Au2CuSr (10-10) surface (R-3m), 6.4-Å-thick slab; HSE06; E_vac − E_F 3.58 eV
Mg5Rh6V (010) surface (Cmmm), 19.4-Å-thick slab; PBEsol; E_vac − E_F 3.99 eV